DFT results

| Crystal | Symmetry | Case | Functional | Average distance between W and its 4 nearest neighbours [angstrom] | Average distance between Mo and its 4 nearest neighbours [angstrom] |
|---|---|---|---|---|---|
| Ba2MoWO8 | P2/c | (2,2) superlattice | r²SCAN | 1.793 | 1.776 |